Computed values

formula & symmetry & case & expt. & method & remark & result \\
\hline
CuInTeS & No. 9 & temperature: 300 & - & Boltzmann equation in r2SCAN & - & r2SCAN BTE lattice thermal conductivity at room temperature, averaged over x, y and z 5.90 W/m-K; lattice thermal conductivity along the least conductive direction at room temperature (BTE, r2SCAN) 5.18 W/m-K; κL anisotropy (max/min) at room temperature from the r²SCAN phonon BTE 1.29; r2SCAN average phonon linewidth-to-frequency ratio at room temperature 1.9 %; off-diagonal share of κ_lat at room temperature with the r2SCAN meta-GGA 1.13 % \\
ferrotapiolite (FeTa2O6) & - & - & - & DFT-HSE06 & - & calculated direct band gap 2.54 eV \\
ScHf5Si4 & No. 38 & (131)-oriented surface & - & DFT-r2SCAN & - & surface formation energy 1.98 J m⁻² \\
Sm6OsO12 & No. 148 & - & - & DFT-r2SCAN & - & theoretical density 7.74 g/cm3; E_compound − E_competing phases -2 meV/atom \\
CuCdVO4 & Cmcm & - & - & r2SCAN's bands fitted to HSE06's (with spin-orbit coupling) & - & band-gap energy of the bands employed, from HSE06 with spin-orbit coupling (SOC) 2.46 eV \\
Li5NbO5 & No. 12 & - & - & Boltzmann equation in r2SCAN & - & off-diagonal fraction κOD/κL at room temperature (BTE, r2SCAN) 18.88 %; lattice thermal conductivity anisotropy κ_max/κ_min at room temperature (r2SCAN) 2.48; lattice thermal conductivity along the least conductive direction at room temperature (r2SCAN) 2.57 W/m-K; r2SCAN average phonon linewidth-to-frequency ratio at room temperature 5.6 %; r2SCAN BTE lattice thermal conductivity at room temperature, averaged over x, y and z 3.94 W/m-K \\
1T-TiSe2 & P-3m1 & - & density 5.26 g/cm³ (hexagonal) & r2SCAN+D4 & - & theoretical density 5.10 g/cm3; E_compound − E_competing phases -42 meV/atom; electronic density of states at the Fermi level N(EF) 0.16 per eV per atom \\
Sr5Ta2O10 & P21 & (021) surface & - & DFT-r2SCAN & may be polar & surface formation energy 0.95 J m⁻² \\
Ba2HfTiO6 & No. 99 & gap: HSE06, wavelength: 532, pitch: 239, height: 266 & - & r2SCAN with the gap of HSE06, with independent particles & - & Re(ñ) of the film at 532 nm 2.16; extinction coefficient κ of the film at a wavelength of 532 nm 0.00 \\
TiMoAl6 & No. 123 & - & - & DFT-r2SCAN & - & calculated bandgap energy 0.00 eV \\
Ti3SnO8 & No. 71 & - & - & DFT-r2SCAN & - & atomic volume 10.8 A^3/atom \\
CuGa2AsTe2 & No. 119 & (100)-oriented surface & - & r2SCAN+rVV10 & - & surface formation energy 0.65 J m⁻² \\